Calculated properties

Task: estimate the HISS + transition-state theory with r2SCAN prefactors result for O vacancy in a-InGaZnO4 (quench rate 270 K/ps) (168-atom model no. 1) (remark: a learned potential made the glass; not checked against measurements; corrected for the glass's own relaxation).
Answer: log10 of the defect's diffusivity in cm²/s (at 100 °C, Fermi level at the conduction band minimum, with trapping at charge 0) -26.6, log10 of the defect's diffusivity in cm²/s (at 200 °C, Fermi level at the conduction band minimum, with trapping at charge 0) -21.1, log10 of the defect's diffusivity in cm²/s (at 300 °C, Fermi level at the conduction band minimum, with trapping at charge 0) -17.4 and log10 of the defect's diffusivity in cm²/s (at 400 °C, Fermi level at the conduction band minimum, with trapping at charge 0) -14.8

Task: estimate the a collision-limit estimate on ωB97M-V//PBE0-D3(BJ) result for the gas-phase reaction MoCpH(CO)3 → MoH(CO)3 + Cp (remark: not checked against measurements).
Answer: log10 of an upper bound on the high-pressure rate constant in s⁻¹ (200 °C) -33.7, log10 of an upper bound on the high-pressure rate constant in s⁻¹ (300 °C) -24.2 and log10 of an upper bound on the high-pressure rate constant in s⁻¹ (400 °C) -17.5

Task: estimate the CCSD(T)//ωB97X-D3(BJ) result for the gas-phase dissociative electron attachment e⁻ + TeMe(NHMe) → Te(NHMe) + CH3⁻ (remark: not checked against measurements).
Answer: thermochemical threshold energy at 0 K 2.09 eV

Task: estimate the ωB97M-V//r2SCAN+rVV10 result for the reaction [CHO2]* + HfCl4 → Cl* + [CHO2]HfCl3* at a full inhibitor layer of HCOOH (bound by HCOOH + OH* → CHO2* + H2O; 6.7 per nm²), less one molecule per cell, on non-crystalline HfO2 with 6.7 surface OH groups per square nanometer (cell footprint 1.19 nm²) (remark: not checked against measurements; from a constrained structure, not a true saddle; one patch of a glass that a learned potential made).
Answer: transition-state energy (relative to the separated reactants) -1.13 eV and activation barrier (from the adsorbed state) 0.25 eV

Q: What does DFT (r2SCAN) give for an In atom (bonded to 5 O; 3.65 Å from the defect) at an O vacancy (charge +2; the missing O was bonded to 3 In; nearest metals In at 2.1 Å, In at 2.1 Å, In at 2.3 Å, In at 3.5 Å and In at 3.6 Å) in amorphous In2O3 (a-In2O3) (remark: not checked against measurements; a learned potential made the glass; includes a lasting rearrangement of the glass; without the cell's charged background, about 0.2 eV higher per unit of positive charge; with the core hole its sign may differ)?
A: The initial-state In 1s binding-energy shift (relative to its element's mean in the defect-free film) is 0.71 eV and the initial-state In 1s binding-energy shift (relative to the same atom without the defect) is 0.28 eV.

Q: What does transition-state theory on r2SCAN+rVV10 (no better than guessing on published processes) give for the initial uptake of (2,4-dimethylpentadienyl)(ethylcyclopentadienyl)ruthenium after the inhibitor ethanol (100 Pa; a full layer wherever it stays) on bare (100) face of TiN vs. amorphous SiO2 with 4.1 OH per nm² (10 Pa precursor partial pressure) (remark: this method missed its lab check on sticking probabilities; first steps on ideal surfaces, not a film's selectivity; one patch of a glass that a learned potential made; the slab has a lower form; this approach missed its lab check on selectivity; uptake on SiO2 is rough; uptake on TiN(100) is rough)?
A: The log10 of the uptake rate on TiN(100) over that on SiO2 (250 °C) is -53.6 and the log10 of the uptake rate on TiN(100) over that on SiO2 (350 °C) is -45.9.

Task: estimate the HSE06 on r2SCAN geometries result for an O atom (bonded to 1 In and 2 Ga; 2.89 Å from the defect) at an O vacancy (charge +2; the missing O was bonded to 3 In and 1 Zn; nearest metals In at 2.2 Å, In at 2.2 Å, In at 2.4 Å, Zn at 2.9 Å and In at 3.6 Å) in amorphous In-Ga-Zn oxide (In:Ga:Zn = 2:1:1) (remark: such values missed their lab check; a learned potential made the glass; includes a lasting rearrangement of the glass).
Answer: quadrupole coupling C_Q of ¹⁷O 5.06 MHz

Q: What does rev-vdW-DF2 give for atomic Cl adsorbed on Al-terminated θ-CuAl2(001) precovered with 15.7 Al per nm² (1.46 nm² of surface per periodic cell) (remark: this method missed its lab check on clean surfaces; the surface itself rearranges)?
A: The adsorption energy (negative if bound) is -3.87 eV and the change in adsorption energy from the clean surface (positive if weaker) is 0.03 eV.

Task: estimate the RPBE result for Co at the coincidence interface of Cu(111) with bcc Ta(110) (one solute atom per 0.78 nm², matched at 14:10 surface cells, rotated by 10.2°, Ta strained by 3.1% and -2.7%) (remark: the same calculation in r2SCAN missed its lab check; an idealized interface, with no sites tried inside the Ta; the conductor would break within itself first).
Answer: Rice-Wang change in the work of separation per solute atom (negative if embrittling) (solute on the Cu fracture surface) 0.48 eV

Task: estimate the harmonic transition-state theory on RPBE//rev-vdW-DF2 result for the reaction Si(CH3)3(N(C(CH3)(NCH3))(CH3))* → Me-amd* + Si(CH3)3* on Ir(111) (Me-amd: N,N'-dimethylacetamidinate) (remark: the reactant is unbound in this method, so this means little).
Answer: log10 of the forward rate constant in s⁻¹ (200 °C) 5.2, log10 of the forward rate constant in s⁻¹ (300 °C) 6.7 and log10 of the forward rate constant in s⁻¹ (400 °C) 7.7

Task: estimate the DFT (r2SCAN) result for an H atom (neighbours Zn at 1.61 Å (which has 3 O), Zn at 1.63 Å (4 O); nearest O at 2.68 and 2.92 Å) at an O vacancy holding one H (charge +1; as H on metal; the missing O was bonded to 1 Ga and 3 Zn; nearest metals Zn at 1.7 Å, Zn at 1.8 Å, Zn at 2.6 Å, Ga at 3.2 Å and Ga at 3.2 Å) in amorphous Ga-Zn oxide (Ga:Zn = 1:1) (remark: such values missed their lab check, which had only other elements; a learned potential made the glass; includes a lasting rearrangement of the glass).
Answer: quadrupole coupling C_Q of ²H 0.106 MHz and field-gradient asymmetry η 0.07

Task: estimate the r2SCAN-D4//ωB97X-D3(BJ) result for electron-impact dissociative attachment of AsS2 gas forming AsS and S⁻ (remark: not checked against measurements).
Answer: thermochemical threshold energy at 0 K 0.79 eV

Task: estimate the r2SCAN+rVV10 result for CH4(ads) on clean Ti(0001) (molecular adsorption, coverage 0.84 nm⁻²) (remark: the slab's magnetism is unchecked; the slab's magnetism is probably much exaggerated).
Answer: shortest nonbonded distance from adsorbate H to surface Ti 2.93 Å and largest change in C-H bond length on adsorption 0.005 Å

Q: What does scalar-relativistic r2SCAN give for an isolated pair of neutral He and Mo atoms (lowest electronic state found, spin-unrestricted)?
A: The expectation value of S² (1.3 Å apart) is 6.00, the expectation value of S² (1.4 Å apart) is 12, the expectation value of S² (1.5 Å apart) is 12, the expectation value of S² (1.6 Å apart) is 12, the expectation value of S² (1.8 Å apart) is 12 and the expectation value of S² (2 Å apart) is 12.

Q: What does LAK on r2SCAN geometries give for an O atom (bonded to 4 Zn; 3.57 Å from the defect) (the lower in coupling of 2 such) at an O vacancy holding one H (charge -1; as H on metal; the missing O was bonded to 4 Zn; nearest metals Zn at 1.4 Å, Zn at 1.6 Å, Zn at 1.8 Å, Zn at 2.2 Å and Zn at 3.6 Å) in non-crystalline Ga-Zn oxide of metal composition Ga:Zn = 1:5 (remark: such values missed their lab check; a learned potential made the glass; metals trap two of the electrons, and in HSE06 such forms are almost never as stable as charge +1)?
A: The quadrupole coupling C_Q of ¹⁷O is -2.86 MHz.

Task: estimate the r2SCAN-D4//ωB97X-D3(BJ) result for an intermediate of the gas-phase ligand exchange Ti(N(CH3)2)3Cp + BH3 → TiH(N(CH3)2)2Cp + BH2N(CH3)2 (spin multiplicity 1, containing both the breaking and the forming bonds) (remark: not checked against measurements).
Answer: enthalpy at 298 K relative to the separated reactants -166.2 kJ/mol

Task: estimate the r2SCAN+rVV10 result for the P21/c monoclinic phase of Hf0.5Zr0.5O2 with Ge dopants on 6.25% of cation sites and Ti co-dopants on 6.25% (cell and ions relaxed to zero stress, single Hf14Zr14Ge2Ti2O64 SQS cell).
Answer: effective coordination number of Ge 5.4, mean bond length of Ge 1.910 Å, effective coordination number of Hf 6.6, mean bond length of Hf 2.121 Å, effective coordination number of Zr 6.5 and mean bond length of Zr 2.124 Å

Q: What does r2SCAN+rVV10 give for adsorbed O atom on the bare (10-10) surface of ruthenium (coverage of 1.09 nm⁻²)?
A: The deformation energy of the surface is 0.09 eV, the interaction energy of the deformed adsorbate and surface is -5.86 eV, the nonlocal dispersion term of the adsorption energy is -0.12 eV, the zero-point energy change on adsorption is 0.07 eV and the highest harmonic wavenumber of the adsorbate is 559 cm-1.

Q: What does scalar-relativistic Hartree-Fock give for a pair of neutral Ge and Ir atoms in vacuum (energies in the center-of-mass system, collision at zero impact parameter, lowest state found) (remark: not checked against measurements; lacks spin-orbit coupling, which matters here)?
A: The distance of closest approach (at 1 eV) is 1.877 Å, the distance of closest approach (at 3 eV) is 1.793 Å, the distance of closest approach (at 10 eV) is 1.613 Å, the distance of closest approach (at 30 eV) is 1.398 Å, the distance of closest approach (at 100 eV) is 1.143 Å and the distance of closest approach (at 300 eV) is 0.904 Å.

Task: estimate the ωB97M-V//ωB97X-D3(BJ) result for the gas-phase abstraction Ni(acac)2 + CH3 → Ni(CH3C(O)CHC(CH2)O)(acac) + CH4 (acac: acetylacetonate).
Answer: Eckart tunneling factor at the highest transition state (100 °C) 7.5, Eckart tunneling factor at the highest transition state (200 °C) 3.3, Eckart tunneling factor at the highest transition state (300 °C) 2.2 and Eckart tunneling factor at the highest transition state (400 °C) 1.8

Q: What does hybrid DFT (HSE06) give for Gd replacing Ti in rutile titanium dioxide (space group P42/mnm) (remark: not checked against measurements)?
A: The highest stable charge is 1 e and the lowest stable charge is -1 e.

Task: estimate the B3LYP-D4/C-PCM result for the first intermediate in the aqueous cleavage of the In-O bond of In(OH)2(H2O)-OIn(OH)2(H2O) (a cluster model of In2O3) by H2O2 (keeping its O-O bond) (3 further explicit waters, etchant at 1 mol/L, a path on which the metal first binds the new group; at this point: with the bond whole and a new group other than water on the metal).
Answer: In-O distance (bond to the leaving group) 2.168 Å

Q: What does RPBE//r2SCAN+rVV10 give for the etch step *Re + *Br → ReBr(g) (the Re is an adatom, and takes Br from the terrace) on Re(0001) at a terrace loading of 1.0 Br/nm² (simulation cell with a 1.05 nm² cross-section parallel to the surface) (remark: not checked against measurements)?
A: The activation barrier is 0.44 eV and the reverse barrier (from an intermediate) is 0.11 eV.

Task: estimate the PBEsol ΔSCF on r2SCAN+rVV10 geometries result for a C atom (in C3H10N, which has no bond to the surface; bonded to 3 H and N) of reacted HNEtMe (turned into C3H10N (with H from the slab, with no bond to the surface)) on amorphous SiO2 with 4.1 OH per nm² (coverage 0.69 per nm²) (remark: its lab check passed, but had no case like this; one small patch, and a learned potential made the glass; the surface is metastable, as it has a lower form; other products may be lower).
Answer: core-level C 1s binding energy (from the vacuum level of the adsorbate-free surface, calibrated to one measured line) 292.33 eV

Q: What does optB88-vdW//r2SCAN+rVV10 give for the reaction O-H* + MoOF4 → O-MoF4(OH)* on H/O/TiN(111) with a full O layer on the next-layer N sites and an H:O ratio of 1:3, H sitting on O (cell footprint 0.93 nm²) (remark: not checked against measurements)?
A: The reaction energy (from the separated reactants to the adsorbed products) is -1.18 eV.

Q: What does rev-vdW-DF2 give for the elementary step CH2NC(CH3)NC* + * → CHNC(CH3)NC* + H* on Co(0001)?
A: The C-H distance in the transition state (breaking bond) is 1.59 Å, the magnitude of the transition state's imaginary frequency (rigid slab) is 844 cm-1, the net Bader charge on the adsorbate in the transition state is -1.05 e and the zero-point correction to the forward barrier is -0.13 eV.

Q: What does LAK ΔSCF on r2SCAN geometries give for a Zn atom (neighbours O at 1.91, 1.91 and 1.95 Å; H at 1.83 Å; nearest metal In at 3.00 Å; 1.83 Å from the defect) at an O vacancy holding one H (charge +1; as H on metal; the missing O was bonded to 2 In and 2 Zn; nearest metals Zn at 1.9 Å, In at 2.1 Å, In at 2.3 Å, Zn at 2.9 Å and Zn at 3.5 Å) in amorphous In-Zn oxide (In:Zn = 1:2) (remark: not checked against measurements; a learned potential made the glass; without the cell's charged background, about 0.2 eV higher per unit of positive charge)?
A: The core-level Zn 2p binding-energy shift (relative to its element's mean in the defect-free film) is 0.33 eV.

Q: What does PBEsol + Landauer transport give for O at the Σ17 (410)[001] symmetric tilt grain boundary in fcc Cu (interstitial solute, areal density 3.79 nm⁻²) (remark: the same calculation in r2SCAN missed its lab check on pure metals' clean boundaries; may not be converged)?
A: The specific resistance added to the clean boundary's is 0.515 fΩ m², the specific resistance is 0.643 fΩ m², the mean electron reflection probability is 42.3 % and the Landauer conductance per area is 0.6579 ×10¹⁵ S/m².

Task: estimate the harmonic transition-state theory on optB88-vdW//rev-vdW-DF2 result for the reaction Al(CH3)* → Al* + CH3* on Al/Sc-terminated Al3Sc(111) (remark: the same calculation in rev-vdW-DF2 missed its lab check on barriers; a stray imaginary mode, so a lower structure may lie near).
Answer: log10 of the forward rate constant in s⁻¹ (200 °C) 1.2, log10 of the forward rate constant in s⁻¹ (300 °C) 3.3, log10 of the forward rate constant in s⁻¹ (400 °C) 4.8 and log10 of the backward rate constant in s⁻¹ (300 °C, per site at unit coverages) 6.7

Q: What does HSE06 on r2SCAN geometries give for an O atom (bonded to 2 In and 2 Zn; 3.41 Å from the defect) at interstitial H (charge -1; as H on metal; nearest metals Zn at 1.7 Å, In at 1.9 Å, Zn at 2.6 Å, Zn at 2.8 Å and Zn at 3.2 Å) in non-crystalline In-Zn oxide of metal composition In:Zn = 1:3 (remark: such values missed their lab check; a learned potential made the glass; usually not the lowest form at this charge)?
A: The quadrupole coupling C_Q of ¹⁷O is 2.28 MHz.

Task: estimate the HSE06 on r2SCAN geometries result for an O atom (bonded to 2 In, 1 Ga and 1 Zn at 1.87 to 2.51 Å) in a-InGaZnO (In:Ga:Zn = 2:1:2) (defect-free quenched configuration #2) (remark: such values missed their lab check; a learned potential made the glass).
Answer: quadrupole coupling C_Q of ¹⁷O -1.98 MHz

Q: What does PBE0-D3(BJ)//ωB97X-D3(BJ) give for the gas-phase dissociative ionization e⁻ + GeCl3(StBu) → GeCl3⁺ + StBu + 2 e⁻ (remark: not checked against measurements)?
A: The thermochemical threshold energy at 0 K is 11.56 eV.